Relaxed structures from a DFT study of a free-standing 4.1 nm thick (001) film of TaAs (I41md); 28 atomic layers, unlike faces with the top one Ta-terminated

They can include metastable forms, forms that only their symmetry keeps from distorting, and reference structures, such as a clean host or a free molecule. Many lattices were held, and may come from another functional.

A film (14 As and 14 Ta atoms), relaxed in PBEsol:
28
Lattice="3.4446 0 0 0 3.4446 0 0 0 54.1" pbc="T T F"
As 1.722 0 7.668
Ta 0 1.722 8.681
As 1.722 1.722 10.628
Ta 0 0 11.599
As 0 1.722 13.543
Ta 1.722 0 14.498
As 0 0 16.446
Ta 1.722 1.722 17.396
As 1.722 0 19.344
Ta 0 1.722 20.294
As 1.722 1.722 22.242
Ta 0 0 23.191
As 0 1.722 25.14
Ta 1.722 0 26.089
As 0 0 28.037
Ta 1.722 1.722 28.986
As 1.722 0 30.934
Ta 0 1.722 31.882
As 1.722 1.722 33.829
Ta 0 0 34.778
As 0 1.722 36.724
Ta 1.722 0 37.673
As 0 0 39.62
Ta 1.722 1.722 40.567
As 1.722 0 42.512
Ta 0 1.722 43.458
As 1.722 1.722 45.442
Ta 0 0 46.197

A film (14 As and 14 Ta atoms), relaxed in r2SCAN:
28
Lattice="3.4446 0 0 0 3.4446 0 0 0 54.1" pbc="T T F"
As 1.722 0 7.408
Ta 0 1.722 8.458
As 1.722 1.722 10.42
Ta 0 0 11.414
As 0 1.722 13.375
Ta 1.722 0 14.354
As 0 0 16.317
Ta 1.722 1.722 17.289
As 1.722 0 19.252
Ta 0 1.722 20.222
As 1.722 1.722 22.185
Ta 0 0 23.154
As 0 1.722 25.117
Ta 1.722 0 26.085
As 0 0 28.048
Ta 1.722 1.722 29.015
As 1.722 0 30.978
Ta 0 1.722 31.946
As 1.722 1.722 33.907
Ta 0 0 34.875
As 0 1.722 36.836
Ta 1.722 0 37.804
As 0 0 39.766
Ta 1.722 1.722 40.736
As 1.722 0 42.693
Ta 0 1.722 43.666
As 1.722 1.722 45.664
Ta 0 0 46.414

A film (14 As and 14 Ta atoms, net moment 0.9 μB), relaxed in r2SCAN:
28
Lattice="3.4446 0 0 0 3.4446 0 0 0 54.1" pbc="T T F"
As 1.722 0 7.409
Ta 0 1.722 8.459
As 1.722 1.722 10.421
Ta 0 0 11.414
As 0 1.722 13.375
Ta 1.722 0 14.354
As 0 0 16.317
Ta 1.722 1.722 17.29
As 1.722 0 19.253
Ta 0 1.722 20.223
As 1.722 1.722 22.185
Ta 0 0 23.155
As 0 1.722 25.117
Ta 1.722 0 26.085
As 0 0 28.047
Ta 1.722 1.722 29.015
As 1.722 0 30.978
Ta 0 1.722 31.945
As 1.722 1.722 33.907
Ta 0 0 34.874
As 0 1.722 36.836
Ta 1.722 0 37.804
As 0 0 39.765
Ta 1.722 1.722 40.733
As 1.722 0 42.694
Ta 0 1.722 43.67
As 1.722 1.722 45.674
Ta 0 0 46.403
